r2SCAN+rVV10 gives the reaction Hf(CH3)2* + 2 Cl* → Hf vacancy + HfCl2(CH3)2(g) at a top Hf atom (originally bonded to 4 O and 3 Cl) on Cl-terminated m-HfO$_{2}$($\bar{1}$11) (9.2 Cl nm⁻²) (periodic surface cell, 1.31 nm² in area) (remark: not checked against measurements; includes the strain of a crowded layer; may include a rearrangement of the surface) a desorption energy of the etch product of 1.71 eV. ωB97M-V//r2SCAN+rVV10 predicts that the reaction HfBr* + 3 F* → Hf vacancy + HfF3Br(g) at a top Hf atom (originally bonded to 6 F) on amorphous form of HfF$_{4}$ (periodic surface cell, 1.39 nm² in area) (remark: not checked against measurements; one site of one small amorphous model) has a desorption energy of the etch product of 3.06 eV. RPBE//r2SCAN+rVV10 predicts that the reaction AlCl3(CO)2* + 3 H* (on O) → Al vacancy holding 3 H + AlCl3(CO)2(g) at a top Al atom (originally bonded to 3 O) on clean α-Al$_{2}$O$_{3}$(0001) (periodic surface cell, 1.37 nm² in area) (remark: not checked against measurements; a state may be metastable; the last uptake includes an O atom's return to its site) has a desorption energy of the etch product of 0.88 eV. HSE06-D3(BJ)//r2SCAN+rVV10 gives the reaction Ni(NMe3)* + 2 Cl* → Ni vacancy + NiCl2(NMe3)(g) at a top Ni atom (originally bonded to 5 Cl) on (10$\bar{1}$4) surface of NiCl$_{2}$ (periodic surface cell, 1.44 nm² in area) (remark: not checked against measurements) a desorption energy of the etch product of 3.08 eV. rev-vdW-DF2//r2SCAN+rVV10 predicts that the reaction AlI3* → AlI3(g) at the added Al atom (originally bonded to 5 F) on (01$\bar{1}$2) face of α-AlF$_{3}$ after addition of one AlF$_{3}$ formula unit (periodic surface cell, 1.92 nm² in area) (remark: not checked against measurements; a state may be metastable) has a desorption energy of the etch product of 2.24 eV. r2SCAN+rVV10 predicts that the reaction ZrCl2* + 2 F* → Zr vacancy + ZrF2Cl2(g) at a top Zr atom (originally bonded to 6 F) on (100) surface of β-ZrF$_{4}$ (periodic surface cell, 1.54 nm² in area) (remark: not checked against measurements) has a desorption energy of the etch product of 3.25 eV. RPBE//r2SCAN+rVV10 predicts that the reaction Zr(hfac)2* + 2 F* → Zr vacancy + ZrF2(hfac)2(g) at a top Zr atom (originally bonded to already come out onto the surface, 6.4 Å from its site, and has 6 F) on F-covered monoclinic ZrO$_{2}$($\bar{1}$11), 18.0 F atoms/nm² (1.33 nm² supercell with the surface rebuilt) (remark: not checked against measurements; crowded by its periodic images; the surface has many rebuilt forms, and lower ones may exist; the surface is metastable, as it has a lower form) has a desorption energy of the etch product of -0.16 eV. RPBE//r2SCAN+rVV10 predicts that the reaction GaCl3(py)* + 3 H* (on O) → Ga vacancy holding 3 H + GaCl3(py)(g) (py = pyridine) at a top Ga atom (originally bonded to 3 O) on pristine β-Ga$_{2}$O$_{3}$(010) (periodic surface cell, 1.37 nm² in area) (remark: not checked against measurements; a state may be metastable; the surface is metastable, as it has a lower form) has a desorption energy of the etch product of 0.84 eV.